Calculated properties

According to rev-vdW-DF2, Rh(cyclo[CCHCHCHCH])(cod) adsorbed on Rh(211) (cod: 1,5-cyclooctadiene) has a net Bader charge on the adsorbate of -0.21 e, a work function change on adsorption (one adsorbate per 1.78 nm²) of -0.84 eV and a highest harmonic wavenumber of the adsorbate of 3103 cm-1.
At the scalar-relativistic r²SCAN level, the isolated neutral Mo–Hg diatomic system (lowest state identified, spin-unrestricted SCF) shows a net number of unpaired spins (1.5 Å apart) of 4, a net number of unpaired spins (1.8 Å apart) of 6, a net number of unpaired spins (2 Å apart) of 6, a net number of unpaired spins (2.2 Å apart) of 6, a net number of unpaired spins (2.4 Å apart) of 6 and a net number of unpaired spins (2.6 Å apart) of 6.
According to B2GP-PLYP-D3(BJ)//ωB97X-D3(BJ), the gas-phase dissociative electron attachment e⁻ + PH2(OSiMe3) → PH2⁻ + OSiMe3 (remark: not checked against measurements) has a thermochemical threshold energy at 0 K of 2.87 eV.
According to PBEsol ΔSCF on r²SCAN+rVV10 geometries, a C atom (bonded to H and 2 C, and to 2 W of the surface; C-C 1.44 to 1.45 Å, C-surface W 2.56 to 2.57 Å) of intact adsorbed PhSH on pristine W(110) (areal coverage of 0.88 per square nanometer) (remark: not checked against measurements; at best metastable, as a reacted form is lower) has a core-level C 1s binding-energy shift (relative to C bonded to H and 2 C in gaseous PhSH, 1.39 and 1.39 Å from its heavy neighbours, after adding the adsorbate-free surface's work function) of -0.71 eV.
According to r²SCAN+rVV10, a lone Ca atom on a free-standing graphene membrane with a divacancy, 4 of its perimeter carbon atoms being replaced by N (adsorbed state, relaxed) has a Bader charge of Ca of 1.53 e, a Hirshfeld moment of Ca of 0.00 μB, a net spin moment of 0 μB and a shortest Ca-N distance of 2.25 Å.
According to harmonic transition-state theory on optB88-vdW//rev-vdW-DF2, the CH3OH* + Cl* → CH3O* + HCl* step on the (110) surface of Mo (remark: the same calculation in rev-vdW-DF2 missed its lab check on barriers; probably too high; no saddle, and the path may rise further) has a log10 of the forward rate constant in s⁻¹ (200 °C, per site at unit coverages) of 1.5, a log10 of the forward rate constant in s⁻¹ (300 °C, per site at unit coverages) of 3.7, a log10 of the forward rate constant in s⁻¹ (400 °C, per site at unit coverages) of 5.2 and a log10 of the backward rate constant in s⁻¹ (300 °C, per site at unit coverages) of 9.7.
According to r2SCAN, In on Sn's site in rutile SnO2 (space group P42/mnm) (charge -1) has an on-site force constant of In (softest direction) of 13.0 eV/Å², an on-site force constant of In (intermediate direction) of 19.0 eV/Å² and an on-site force constant of In (stiffest direction) of 24.9 eV/Å².
At the ωB97M-V/C-PCM//B3LYP-D4 level, the aqueous oxidation of the Si-H bond of Si(SiH3)(CH3)(OH)-H (a cluster model of silicon with carbon) by peracetic acid (explicit solvation by 3 extra waters, 1 molar etchant, oxidation in more than one elementary step) (remark: this method missed its lab check; a lower path may exist) shows a Gibbs energy barrier at 25 °C (largest rise from the reactants or any minimum reached first) of 126.1 kJ/mol and a log10 of the Eyring rate per bond in s⁻¹ (25 °C, 1 mol/L of etchant) of -9.3.
According to LAK ΔSCF on r²SCAN geometries, an O atom (neighbours Zn at 2.01 Å (which has 3 O), In at 2.07 Å (5 O), In at 2.08 Å (5 O); 3.13 Å from the defect) at an O vacancy holding one H (charge -1; as H on metal; the missing O was bonded to 1 Ga and 3 Zn; nearest metals Ga at 1.7 Å, Zn at 2.0 Å, Zn at 2.7 Å, Zn at 3.1 Å and Zn at 3.2 Å) in amorphous multicomponent oxide with In, Ga and Zn cations in a mole ratio of 1:3:6 (remark: not checked against measurements; a learned potential made the glass; it may ionize in a larger cell; metals trap two of the electrons, and in HSE06 such forms are almost never as stable as charge +1; without the cell's charged background, about 0.2 eV higher per unit of positive charge) has a core-level O 1s binding-energy shift (relative to its element's mean in the defect-free film) of -1.03 eV.
At the LDA level, rutile TiO2 with 1 Mg for Ti and 1 O vacancy in 12 formula units (lowest arrangement found, stress-free, space group Pm, the ideal rutile cell's axes a ≤ b) (remark: not checked against measurements; undoped rutile TiO2 comes out much too soft; includes local shifts around the defects) shows a mean polar displacement of Ti along a of 0.004 Å, a mean polar displacement of Ti along b of 0.004 Å and a mean polar displacement of Ti along c of 0.065 Å.
According to r2SCAN, B substituting for Si at the coincidence interface of tetragonal WSi2(110) with Si-terminated 3C-SiC(111) (areal solute density 1/0.71 nm⁻², commensurate 4:9 surface cells, θ = 0.2°, ε(SiC) = -1.7%, -2.5%) (remark: not checked against measurements; an idealized interface, with no sites tried inside the SiC) has a segregation energy from a substitutional site in bulk WSi2 (negative if bound) (most stable site) of 0.02 eV.
According to r2SCAN, interstitial oxygen (O_i) in orthorhombic rhodium monosilicide (space group Pnma) (in equilibrium with O2 at 1 bar, compound phases excluded) (remark: not checked against measurements) has a log10 of the solubility in O atoms per host atom (100 °C) of -8.6, a log10 of the solubility in O atoms per host atom (400 °C) of -7.0 and a log10 of the solubility in O atoms per host atom (800 °C) of -6.1.
According to HSE06, a vacant silicon site (Va_Si) in zircon-type ZrSiO4 (charge -1, spin 1/2, about C1 symmetry, nucleus: Zr with 8 O at 1.98 to 2.39 Å, 3.21 Å from the atom with the most spin) (remark: the state is in doubt) has a quadrupole coupling eQVzz/h of ⁹¹Zr of 28.4 MHz, a field-gradient asymmetry η of 0.89, a net spin on the atom (in its Voronoi cell) of -0.002 electrons, a net s spin on the atom (in its PAW sphere) of -0.001 electrons and a net d spin on the atom (in its PAW sphere) of -0.002 electrons.
At the r²SCAN+rVV10 level, the etch step (*Si)2Si(OH)2 + H2O(g) + NH3(g) → (*Si)Si(OH)3 + *SiH + NH3(g) (H2O breaking the Si-Si back bond, with NH3 as the proton's relay; once the site has reacted with 1 H2O) on H-terminated Si(111) with one H per top-layer Si atom (1.15 nm² surface cell) shows a zero-point correction to the activation barrier (from the adsorbed state) of -0.12 eV, a zero-point correction to the transition-state energy (relative to the separated reactants) of 0.06 eV, a zero-point correction to the co-adsorption energy of both molecules before reaction of 0.18 eV and a zero-point correction to the reaction energy (from the separated reactants to the separated products) of 0.02 eV.
At the transition-state theory on rev-vdW-DF2//r²SCAN+rVV10 level, the reaction O-[C6H11]* + Hf(NMe2)4 → O-Hf(NMe2)3* + [C6H11]NMe2 (Hf(NMe2)4 = tetrakis(dimethylamido)hafnium) at a full inhibitor layer of 3-hexyne (bound by hexyne + H* → C6H11*; 2.5 per nm²), less one molecule per cell, on amorphous HfO2 with 6.7 OH per nm² (1.19 nm² cell, gas at 10 Pa) (remark: not checked against measurements; an unconfirmed saddle; one patch of a glass that a learned potential made; with estimated vibrations) shows a log10 of the rate constant of the reaction from the adsorbed state in s⁻¹ (250 °C) of -3.4.
At the r²SCAN+rVV10 level, Co(acac)3 adsorbed on α-cristobalite SiO2(101) with 4.9 single silanols per nm² (associative (non-dissociative) adsorption at 0.61 nm⁻²) (remark: this method missed its lab check) shows an adsorption energy (negative if bound) of -1.44 eV.